rhombohedral TlAsTe2 (R3m, #160), (11-20) facet, thickness t = 10.4 Å
functional: HSE03
remark: doubtful: it includes the strain energy of another functional's geometry
γ_surf: 0.1 J/m^2

hexagonal Rh3Ta (P6_3/mmc, #194), (0001) facet, thickness t = 8.8 Å
functional: HSE06 hybrid DFT
remark: doubtful: it includes the strain energy of another functional's geometry
γ_surf: 2.6 J/m^2

monoclinic InPdMg3 (C2/m, #12)
functional: r2SCAN+rVV10
D(E) averaged from about 0.2 eV below to about 0.2 eV above EF: 0.267 states/eV per atom

orthorhombic BiLiCs2 (Cmcm, #63), As at the Bi position (As_Bi), site fraction 1/8
functional: HSE06 hybrid DFT
calculated widest band gap in the vicinity of the Fermi level: 1.072 eV
calculated energy of the lowest unoccupied state relative to the highest occupied state: 1.072 eV